DFT results

TiMo3Se6Te2 [No. 44] / r2SCAN+D3(BJ) / a: 3.391 Å / unit cell dimension b: 26.34 Å / lattice constant c: 5.917 Å / calculated density: 6.691 g cm⁻³ / mean nearest-neighbour distance: 2.562 Å / d_min(Ti–first shell): 2.537 Å
Sn2GeSe6 [No. 148] / r2SCAN+rVV10 / CBM effective mass: 0.32 m_e
FeCo3Zn4 [No. 123], (001) plane strained biaxially by -1.5% / PBEsol / density of states N(E) averaged over approximately E_F ± 0.2 eV: 1.325 states/eV per atom / near-E_F spin polarization: -75.23 % / highest spin moment of any atom: 2.349 Bohr magnetons / E(ε) − E(0): 2.439 meV/atom / mean biaxial stress (tension positive): -2.502 GPa
Hf4CdC2As [No. 187] / PBEsol (remark: doubtful) / n at 589 nm: 2.654
C5H12Cl2N4OZn [No. 2], pressurized to 1.5 GPa / mTASK / theoretical minimum vertical band gap: 5.874 eV
ZnHfN2 [P3m1] / PBEsol / formation energy from the elements: -1.13 eV per atom
GeSiO3 [No. 221] / RPA@r2SCAN / formation energy from the elements: -1.81 eV per atom
MnTiF6 [P-1], -2% biaxial strain in the (010) plane / HSE06 (remark: doubtful) / hole eff. mass (directional harmonic avg.): 1.882 m_e
Mg2CdZnS4 [Cm] / PBEsol / mean atomic volume: 22.1 Å3/atom
In2SnGeO7 [No. 8] / HSE06 / mean atomic volume: 13.8 Å3/atom
CuSbF6 [No. 225] / SCAN+rVV10 / formation energy from the elements: -2.19 eV per atom
RbK2Cu3Sb2 [No. 166] / LDA (remark: doubtful: it includes the strain energy of another functional's geometry) / formation energy from the elements: -0.17 eV per atom